DFT results

At the r2SCAN+rVV10 level, the reaction AlBr* + F* + SiBr4(g) → AlBr2* + SiFBr3(g) at a top Al atom (originally bonded to 2 O and 2 F) on amorphous Al2O3 with 7.2 F per nm² (1.11 nm² cell) (remark: not checked against measurements; a state may be metastable; one patch of a glass that a learned potential made; the surface is metastable, as it has a lower form) shows an energy change on ligand uptake of -0.14 eV.

According to rev-vdW-DF2//r2SCAN+rVV10, the reaction Al(NMe2)2* + F* + Ga(NMe2)3(g) → Al(NMe2)3* + GaF(NMe2)2(g) at a top Al atom (originally bonded to 5 F) on α-AlF3(01-12) (CN = 5 site) (periodic surface cell, 1.92 nm² in area) (remark: not checked against measurements; a state may be metastable) has an energy change on ligand uptake of 0.65 eV.

According to RPBE//r2SCAN+rVV10, the reaction Hf* + F* + SiI4(g) → HfI* + SiFI3(g) at a top Hf atom (originally bonded to 5 F and 1 O) on amorphous HfO2 with 6.7 F per nm² (1.19 nm² cell) (remark: not checked against measurements; one patch of a glass that a learned potential made; the surface is metastable, as it has a lower form) has an energy change on ligand uptake of 0.04 eV.